[RPBE//r²SCAN+rVV10] bare anatase TiO2(101), etch step *TiF + HF(g) → *TiF-F + H (on 1 O) (HF splitting its H-F bond; once the site has reacted with 1 HF), 1.16 nm² cell (remark: not checked against measurements; other bonds change too): ΔE of the same dissociation (separated reactants → most stable product found, not necessarily bonded as written) = 0.20 eV
[rev-vdW-DF2//r²SCAN+rVV10] amorphous InGaZnO₄ surface with an OH density of 6.9 nm⁻², etch step HCl(g) → Cl (on 1 Ga) + H (on 1 O) (HCl splitting its H-Cl bond, starting over Zn and O), 1.16 nm² supercell (remark: not checked against measurements; one patch of a glass that a learned potential made; other bonds change too; the surface is metastable, as it has a lower form): ΔE of the same dissociation (separated reactants → most stable product found, not necessarily bonded as written) = -1.55 eV
[r²SCAN+rVV10] amorphous Al2O3 with 7.2 F per nm², etch step *AlF2 + HCl(g) → *AlF2-Cl + H (on 1 O) (HCl splitting its H-Cl bond), at a site with one Al that starts bonded to F at 1.65, F at 1.72, O at 1.79 and O at 1.82 Å, 1.11 nm² cell (remark: not checked against measurements; one patch of a glass that a learned potential made; one site of one small amorphous model; other bonds change too; the surface is metastable, as it has a lower form): energy of the same dissociation (from the separated reactants to its lowest product found, which may be bonded otherwise than in the equation) = -1.57 eV